Computed values

PBEsol run on N3 Nb2 Ta1 (P-6m2) finished: density of states within about 0.2 eV of the Fermi level = 0.093 states/eV per atom
LAK run on Si2 Ti1 Zr1 (P21/m) finished: density of states within about 0.2 eV of the Fermi level = 0.246 states/eV per atom
LDA (VWN) run on C1 O1 Zr2 (P63/mmc) finished: density of states within about 0.2 eV of the Fermi level = 0.258 states/eV per atom
revPBE run on Cu1 Mg1 O2 (P-6m2) finished: density of states within about 0.2 eV of the Fermi level = 0.454 states/eV per atom, mean Fermi velocity = 2.923 10⁵ m/s
PBEsol run on Au1 Na4 Tl3 (P-4m2) (remark: doubtful: it relaxed to a cell whose proportions differ from the given one's by over 8%) finished: density of states within about 0.2 eV of the Fermi level = 0.370 states/eV per atom
PBE run on Ta2Nb2AsP3 (C2), +1% uniaxial strain along [100] (remark: doubtful) finished: density of states within about 0.2 eV of the Fermi level = 0.104 states/eV per atom
LDA run on Cu3 Ta1 Ti2 (P3m1) finished: density of states within about 0.2 eV of the Fermi level = 1.056 states/eV per atom
PBE run on P4 Re1 W1 (Cm) finished: density of states within about 0.2 eV of the Fermi level = 0.343 states/eV per atom